## NbSnPtSe4S2, sheet
optB88-vdW results
energy of mixing from NbSnPtS6 and NbSnPtSe6 as such sheets: 2.081 meV/atom